Compound & Symmetry & System & Method & Result \\
\hline
ordered MgS$_{0.25}$Se$_{0.75}$ & #221 & -1% uniaxial strain along [001] & PET-OMat-S (machine-learned potential) & strain energy E$_s$ 0.664 meV/atom; σ$_{uniaxial}$ (tensile > 0) -1.080 GPa \\
B$_6$AsN$_5$ & #157 & - & PET-OMAD-S (machine-learned potential) & shear modulus (VRH average) 259.1 GPa; Hill Young's modulus E$_H$ 595.5 GPa; highest zone-center phonon frequency of the computed cell 1033 cm^-1; energy of mixing ΔE$_{mix}$ (reference states: BN and BAs, both in space group P63mc) 416.0 meV/atom; Voigt-Reuss-Hill Poisson ratio ν$_{VRH}$ 0.149; Vickers hardness predicted by an empirical model 39.13 GPa \\